First-principles data

methylated amorphous SiO2 (a model of SiOCH), with 2.8 Si-CH3 and 1.4 OH per nm², carrying the product of O-H* + Mo(MeCp)(CO)2(NO) → O-Mo(CO)2(NO)* + MeCpH, reaction Mo(CO)2(NO)* + H2 → Mo(CO)(NO)(H2)* + CO, surface cell area 1.45 nm², p = 10 Pa by transition-state theory on optB88-vdW//r2SCAN+rVV10 (remark: not checked against measurements; a lower path may exist; one patch of a glass that a learned potential made; the slab may have a lower form) → common logarithm of the net per-site reaction rate in s⁻¹ at 150 °C, competition from other reactions ignored -19.2, common logarithm of the net per-site reaction rate in s⁻¹ at 250 °C, competition from other reactions ignored -14.8, common logarithm of the net per-site reaction rate in s⁻¹ at 350 °C, competition from other reactions ignored -11.9, common logarithm of the net per-site reaction rate in s⁻¹ at 450 °C, competition from other reactions ignored -9.7
bare Cu(111) versus methylated amorphous SiO2 (a model of SiOCH), with 2.8 Si-CH3 and 1.4 OH per nm², initial uptake of triisobutylaluminium with no inhibitor, precursor partial pressure 10 Pa by transition-state theory on optB88-vdW//r2SCAN+rVV10 (no better than guessing on published processes) (remark: r2SCAN+rVV10 missed its lab check on sticking probabilities; first steps on ideal surfaces, not a film's selectivity; one patch of a glass that a learned potential made; the slab may have a lower form; this approach missed its lab check on selectivity; uptake on Cu(111) may be too high) → log10 of the Cu(111)/SiOCH uptake rate ratio at 150 °C 0.0, log10 of the Cu(111)/SiOCH uptake rate ratio at 250 °C 0.0, log10 of the Cu(111)/SiOCH uptake rate ratio at 350 °C -0.3